CdAgCu (#74), -1% biaxial strain in the (010) plane
functional: DFT-PBEsol
longest Cd bond length in the first coordination shell: 3.263 Å
strain along the (010) plane normal: 1.221 %

CdHgZnSe$_{3}$ (#44), -2.25% uniaxial strain along [100]
functional: DFT-PBEsol
longest Cd bond length in the first coordination shell: 2.618 Å
mean strain normal to the load axis: 0.752 %

Pb$_{3}$CdS$_{4}$ (#47), +2% biaxial strain in the (001) plane
functional: DFT-r2SCAN
longest Cd bond length in the first coordination shell: 3.003 Å
strain along the (001) plane normal: -1.512 %

Mg$_{2}$Zn$_{3}$CdO$_{6}$ (#8), -1.5% uniaxial strain along [010]
functional: DFT-PBEsol
longest Cd bond length in the first coordination shell: 2.171 Å
mean strain normal to the load axis: 0.539 %

Cd3Hg3SeTe5 (Cm), +2% uniaxial strain along [100]
functional: DFT-PBEsol
longest Cd bond length in the first coordination shell: 2.840 Å
mean strain normal to the load axis: -0.682 %

Mg$_{2}$Cd$_{2}$S$_{3}$Se (#65), -1% biaxial strain in the (010) plane
functional: DFT-PBE
longest Cd bond length in the first coordination shell: 2.773 Å
strain along the (010) plane normal: 0.752 %

CdIn2SnSb4 (Cm), +1.5% biaxial strain in the (001) plane
functional: DFT-PBEsol
longest Cd bond length in the first coordination shell: 2.854 Å
strain along the (001) plane normal: -1.513 %

Cd$_{4}$HfSnO$_{8}$ (#10), +1% biaxial strain in the (010) plane
functional: DFT-PBE
longest Cd bond length in the first coordination shell: 2.739 Å
strain along the (010) plane normal: -0.602 %

Cd3PSb (Pmm2), +0.5% biaxial strain in the (001) plane
functional: DFT-PBEsol
longest Cd bond length in the first coordination shell: 3.490 Å
strain along the (001) plane normal: -0.548 %

CdZn$_{2}$SSe$_{2}$ (#8), +0.5% uniaxial strain along [100]
functional: DFT-PBE
longest Cd bond length in the first coordination shell: 2.672 Å
mean strain normal to the load axis: -0.134 %

CdHfSi$_{2}$O$_{7}$ (#5), -2.4% biaxial strain in the (100) plane
functional: DFT-PBEsol
longest Cd bond length in the first coordination shell: 2.250 Å
strain along the (100) plane normal: 2.385 %

CdMnSeTe (#8), -0.75% uniaxial strain along [100]
functional: DFT-PBEsol
longest Cd bond length in the first coordination shell: 2.805 Å
mean strain normal to the load axis: 0.255 %

Cd3Zn5S5Se3 (Cm), +1.6% uniaxial strain along [010]
functional: DFT-PBE
longest Cd bond length in the first coordination shell: 2.647 Å
mean strain normal to the load axis: -0.475 %

Cd3In2SnO8 (Cm), -0.8% biaxial strain in the (010) plane
functional: DFT-PBEsol
longest Cd bond length in the first coordination shell: 2.246 Å
strain along the (010) plane normal: 1.016 %

CdHgZn2Te4 (Cm), +2% uniaxial strain along [010]
functional: DFT-PBE
longest Cd bond length in the first coordination shell: 2.855 Å
mean strain normal to the load axis: -0.589 %

Cd$_{3}$ZnS$_{4}$ (#6), +1% biaxial strain in the (001) plane
functional: DFT-PBEsol
longest Cd bond length in the first coordination shell: 2.558 Å
strain along the (001) plane normal: -0.845 %

Cd$_{2}$Hg$_{2}$Cl$_{3}$I$_{5}$ (#25)
functional: PBE+D3(BJ)
longest Cd bond length in the first coordination shell: 2.812 Å

CdGeO$_{2}$Br$_{2}$ (#25)
functional: PBE+D3(BJ)
longest Cd bond length in the first coordination shell: 2.212 Å

MgCdZn$_{2}$O$_{4}$ (#6), -1% uniaxial strain along [001]
functional: DFT (LDA)
longest Cd bond length in the first coordination shell: 2.180 Å
mean strain normal to the load axis: 0.389 %

CdSb (Pbca)
functional: DFT (LDA)
longest Cd bond length in the first coordination shell: 3.038 Å

Cd$_{2}$SSe (#12), -0.75% biaxial strain in the (100) plane
functional: DFT-PBE
longest Cd bond length in the first coordination shell: 3.005 Å

Cd$_{3}$S$_{2}$Se (#10), -0.8% biaxial strain in the (001) plane
functional: DFT-PBEsol
longest Cd bond length in the first coordination shell: 2.791 Å
strain along the (001) plane normal: 0.769 %

CdSeO4 (Cmcm), +0.75% uniaxial strain along [100]
functional: DFT-PBE
longest Cd bond length in the first coordination shell: 2.382 Å
mean strain normal to the load axis: -0.310 %

NaCdSb (#62)
functional: DFT-r2SCAN
longest Cd bond length in the first coordination shell: 2.991 Å

CdHgSTe (#25), +1% biaxial strain in the (001) plane
functional: DFT-r2SCAN
longest Cd bond length in the first coordination shell: 2.816 Å
strain along the (001) plane normal: -1.467 %

Cd$_{5}$ZnP$_{2}$BiAs (#38), +1.5% biaxial strain in the (001) plane
functional: DFT-PBEsol
longest Cd bond length in the first coordination shell: 2.812 Å
strain along the (001) plane normal: -0.666 %

CdInGaO4 (Imma), -1.5% biaxial strain in the (100) plane
functional: DFT-PBE
longest Cd bond length in the first coordination shell: 2.202 Å
strain along the (100) plane normal: 1.517 %

Ag$_{2}$CdTl (#25), -2% uniaxial strain along [100]
functional: DFT-PBE
longest Cd bond length in the first coordination shell: 3.331 Å
mean strain normal to the load axis: 0.556 %

CaCdZn (#46), -1.5% biaxial strain in the (001) plane
functional: DFT-PBE
longest Cd bond length in the first coordination shell: 3.507 Å
strain along the (001) plane normal: 1.085 %

Cd$_{3}$SeTe$_{2}$ (#44)
functional: DFT-PBEsol
longest Cd bond length in the first coordination shell: 2.803 Å

Ni4Cd3Si3 (Pm), +1.6% biaxial strain in the (100) plane
functional: DFT-PBEsol
longest Cd bond length in the first coordination shell: 3.143 Å
strain along the (100) plane normal: -1.623 %

CdZnSn$_{4}$O$_{10}$ (#38), -2% biaxial strain in the (010) plane
functional: DFT-r2SCAN
longest Cd bond length in the first coordination shell: 2.416 Å
strain along the (010) plane normal: 2.029 %